orthorhombic iron boride (Fe5B2) [Cmmm], (100) slab, film thickness 7.2 Å; SOGGA; DOS within ~0.2 eV of EF 0.851 states/eV per atom; spin polarisation near the Fermi level -43.12 %; largest single-site spin moment (m_max) 2.919 Bohr magnetons
rhombohedral Co-Ni-Sn compound CoNi2Sn4 [R-3m], manganese-on-nickel substitution (Mn(Ni)), 1 in every 8 substituted; SOGGA (remark: doubtful: it includes the strain energy of another functional's geometry); energy of substitution 1.06 eV
tetragonal tantalum boride (Ta3B2) [P4/mbm], selenium-on-boron substitution (Se(B)), 1 in every 12 substituted; r2SCAN; length of lattice vector a 6.238 angstrom; lattice parameter c 3.317 angstrom; average nearest-neighbor distance at the doped site 2.267 angstrom; change in average atomic volume 2.731 %
trigonal ordered In0.375Ga0.125Al0.5N [P3m1], neutral missing aluminum atom (v(Al)) (site 2 of 4), periodic cell with 48 atoms; r2SCAN (remark: doubtful: the moment doesn't fit the electron count, so bands are partly filled on this k-mesh); theoretical electronic gap between occupied and empty levels 0.000 eV
monoclinic ordered Hf0.5Ti0.5Ni(010) slab [P21/m], film thickness 9.9 Å; HISS (remark: doubtful: it includes the strain energy of another functional's geometry); surface energy per unit area 2.33 J/m²
rhombohedral Ru-Ni-Cu compound Ru2Ni2Cu3(11-20) slab [R3m], film thickness 6.4 Å; HISS; magnetic moment 0.69 μ_B/atom
rhombohedral manganese germanide (Mn3Ge) [R-3m]; PBEsol; cell volume per atom 11.6 Å³/atom
Ti6PtGe2 [P-62m], (10-10) surface, 12.4 Å film; GAM; DOS within ~0.2 eV of EF 1.308 states/eV per atom
monoclinic ordered PtSSe0.5Te0.5 [Cm], neutral interstitial copper (Cu(i)), periodic cell with 36 atoms; r2SCAN+rVV10; largest host-atom relaxation distance 0.138 angstrom
Zn2SiO4 [I-42d], C substituting for O, 1 in 16; TM (remark: doubtful: it includes the strain energy of another functional's geometry); energy of substitution 7.38 eV
ZrHfSi2Bi2 [P4mm]; MS0; DOS within ~0.4 eV of EF 0.381 states/eV per atom
orthorhombic strontium scandium oxide (SrSc2O4) [Cmcm], neutral missing scandium atom (v(Sc)), 42-atom simulation cell, with respect to the elemental phases; BLYP (remark: doubtful: it includes the strain energy of another functional's geometry); defect formation energy 12.38 eV
orthorhombic cadmium mercury sulfide (CdHg2S3) [Imm2], (010) slab, film thickness 12.4 Å; PBEsol; surface energy per unit area 0.25 J/m²
Zr5TiZn6 [Cmmm], (010) surface, 6.9 Å film; BEEF-vdW; vacuum work function 4.16 eV
tetragonal Rh-Pt compound Rh5Pt4 [I4/mmm]; PBEsol; ΔEf -0.02 eV atom⁻¹
FePt3Ni4 [Immm], (010) surface, 7.5 Å film; PBEsol; magnetic moment 0.86 μ_B/atom
tetragonal ordered InAs0.25P0.25Sb0.5 [I-4]; r2SCAN; cell volume per atom 30.9 Å³/atom
tetragonal ordered Pb5MgTe1.5Se3S1.5 [I4/mmm]; N12 (remark: doubtful: it includes the strain energy of another functional's geometry); mixing enthalpy with respect to P4/mmm Pb5MgSe3S3 and P4/mmm Pb5MgTe3Se3 9.188 meV per atom
PdV2Te6 [C2/m], sheet, 1 layer; LDA (remark: doubtful: it includes the strain energy of another functional's geometry); ΔEf -0.15 eV atom⁻¹
cubic Co-Cu-Al compound CoCuAl [F-43m], zinc-on-copper substitution (Zn(Cu)), 1 in every 8 substituted; r2SCAN; DOS within ~0.4 eV of EF 0.727 states/eV per atom; spin polarisation near the Fermi level -45.30 %; largest single-site spin moment (m_max) 1.783 Bohr magnetons
monoclinic Hf2Nb2CN3 [P2/m], neutral antisite nitrogen on the carbon sublattice (N(C)), periodic cell with 32 atoms; HSE06; DOS within ~0.4 eV of EF 0.320 states/eV per atom
Rh2NiSn [Fm-3m], Pt substituting for Ni, 1 in 8; r2SCAN (remark: doubtful: the cells may be in different spin or electronic states, so their differences needn't come from the stated change); energy of substitution -0.07 eV
perovskite LuGaO3(100) slab, film thickness 5.5 Å; HSE06; theoretical lowest direct band-gap energy E_dir 3.984 eV
tetragonal barium magnesium arsenide (BaMg2As2) [I4/mmm], neutral missing arsenic atom (v(As)), periodic cell with 45 atoms; HSE06; theoretical electronic gap between occupied and empty levels 0.000 eV
NbRh [Pmma], (001) surface, 9.6 Å film; PBEsol; surface energy per unit area 2.54 J/m²
monoclinic lead sulfide (Pb6S5) [C2/m], thallium-on-lead substitution (Tl(Pb)) (site 2 of 2), 1 in every 18 substituted; r2SCAN+rVV10+SOC; theoretical electronic gap between occupied and empty levels 0.000 eV
C15 TiCr2, rhodium-on-titanium substitution (Rh(Ti)), 1 in every 8 substituted; PBEsol; energy of substitution 0.58 eV
orthorhombic Mg-Ru-In compound MgRuIn2 [Cmcm]; r2SCAN; ΔEf -0.12 eV atom⁻¹
monoclinic CrTe2I [C2/m]; r2SCAN+rVV10; largest single-site spin moment (m_max) 3.328 Bohr magnetons
trigonal scandium ruthenium telluride (Sc6RuTe2) [P31m], selenium-on-tellurium substitution (Se(Te)), 1 in every 6 substituted; r2SCAN+SOC (remark: doubtful: it includes the strain energy of another functional's geometry); energy of substitution -0.51 eV
cubic Mn-Cu-Ga compound MnCu2Ga(110) slab [Fm-3m], film thickness 8.3 Å; PBEsol; DOS within ~0.2 eV of EF 0.456 states/eV per atom; largest single-site spin moment (m_max) 3.803 Bohr magnetons
tetragonal lithium silver mercury bromide (LiAgHgBr4) [I-4]; PET-OMat-S (machine-learned potential); elastic constant C44 6.02 GPa; maximum zone-centre phonon frequency ω_max of the modelled cell 288.8 cm-1; mixing enthalpy with respect to I-4 Li2HgBr4 and I-4 Ag2HgBr4 -0.202 meV per atom; Poisson's ratio (Hill) 0.306; polycrystalline longitudinal sound velocity 1.815 km/s; isotropic aggregate VS 0.960 km/s